With r2SCANh, we obtain for Sr2RuH4 in Cmcm a theoretical least direct gap of 0.54 eV, a density of 4.27 g/cm³ and an energy above competing phases of 109 meV/atom.

With HSE06, we obtain for Na2O in Pnma a theoretical least direct gap of 3.49 eV.

With r²SCAN, we obtain for PdCrF6 in P-1 a theoretical least direct gap of 0.53 eV.

Calculations on K2CuSb in Cmcm with HSEsol yield a theoretical least direct gap of 1.93 eV, a theoretical band gap with spin-orbit coupling of 1.70 eV, a density of 3.44 g/cm³ and an energy above competing phases of -18 meV/atom.

With HSE06, we obtain for ZnGeI4 in Pm a theoretical least direct gap of 3.20 eV.

Calculations on Li2PbF6 in R-3 with HSE06 yield a theoretical least direct gap of 5.29 eV.

Calculations on Na2PtSe2 in Cmc2_1 with HSE06 yield a theoretical least direct gap of 2.36 eV.

With PBE0, we obtain for KTaF6 in R-3 a theoretical least direct gap of 9.45 eV and a density of 4.16 g/cm³.

With HSE06, we obtain for NaZnAs in P6_3/mmc a theoretical least direct gap of 1.34 eV.

Calculations on Li2UMo2O10 in P-1 with HSE06 yield a theoretical least direct gap of 4.64 eV.

With HSE06, we obtain for LiCuHgBr4 in I-4 a theoretical least direct gap of 2.10 eV.

With r2SCAN+rVV10, we obtain for CuCl2·2H2O in Pmna a theoretical least direct gap of 1.50 eV.

With HSE06, we obtain for HgSe in C2/c a theoretical least direct gap of 1.90 eV. Measurements on HgSe (F-43m) find a band gap of 0.0 eV (zero-gap material).

With PBE, we obtain for CsMnTe2 in C2/c a theoretical least direct gap of 0.10 eV.

Calculations on CsMnFeAs2 in Cccm with r²SCAN yield a theoretical least direct gap of 0.92 eV.

With r²SCAN, we obtain for Th2VS5 in C2/c a theoretical least direct gap of 1.38 eV.